{"compound": "amorphous TiSi2O6 network", "system": "one triplet O2 molecule", "method": "transition-state theory on rev-vdW-DF2 on r²SCAN+rVV10 geometries", "remark": "not checked against measurements; a learned potential made the glass; the search can miss sites where the gas takes an electron or reacts; uncertain by an order of magnitude or more; a real film may be far more permeable", "log10 of the permeability coefficient in mol/(m·s·Pa) at infinite dilution and 25 °C, median over 5 simulation cells": -30.7, "log10 of the permeability coefficient in mol/(m·s·Pa) at infinite dilution and 200 °C, median over 5 simulation cells": -25.0, "log10 of the permeability coefficient in mol/(m·s·Pa) at infinite dilution and 400 °C, median over 5 simulation cells": -22.1, "log10 of the permeability coefficient in mol/(m·s·Pa) at infinite dilution and 900 °C, median over 5 simulation cells": -19.0}
{"compound": "rock-salt PbSe", "space_group": "Fm-3m", "system": "Ge on Se's site, with the pure elements as reservoirs", "method": "rev-vdW-DF2 with HSE06 band edges", "remark": "not checked against measurements", "energy of defect formation with the Fermi level at the gap centre [eV]": 2.44, "q minimizing the formation energy E_f(q) at E_F = E_g/2 above the VBM [e]": -2}
{"compound": "Co(PF3)4 adsorbed on Co/Si-terminated CoSi(100) precovered with 5.1 P per nm²", "system": "1.56 nm² cell", "method": "rev-vdW-DF2", "remark": "this method missed its lab check on clean surfaces; the surface itself rearranges", "formation energy (reference phases: Co(s), HF(g), PH3(g), H2(g)) [eV]": -7.62}
{"compound": "reaction MoCp2* + H* → Mo(Cp)* + CpH* on Mo(321)", "method": "harmonic transition-state theory on optB88-vdW//rev-vdW-DF2", "remark": "the same calculation in rev-vdW-DF2 missed its lab check on barriers; an adsorbate's ring lies on the surface, and has nearly left its metal; the saddle is only one stage's, and another may be higher; the barrier may be far too high, as the path may not begin at the reactant's lowest pose; DFT didn't follow the whole path; the saddle is mainly another motion than the bond's breaking", "200 °C forward rate constant per site at unit coverages, log10(k/s⁻¹)": -2.4, "300 °C forward rate constant per site at unit coverages, log10(k/s⁻¹)": 0.3, "400 °C forward rate constant per site at unit coverages, log10(k/s⁻¹)": 2.2}